Computed values

| formula | space group | system | method | remark | site energy (0.9 Å from the fault's middle towards the cation face, in cubic stacking) [eV] | site energy (1.6 Å from the fault's middle towards the anion face, in cubic stacking) [eV] |
|---|---|---|---|---|---|---|
| SiC (silicon carbide) | P6$_3$mc | substitutional S on the C site at the (6,2) double Shockley stacking fault on the (0001) plane, 4H, Zhdanov symbol read toward the Si-face, q = 0, referenced to its hexagonal site in bulk | HSE06 on r2SCAN geometries (VASP) | not checked against measurements; the charge may not stay on the guest; a lower structure may be missing | -0.887 | -0.889 |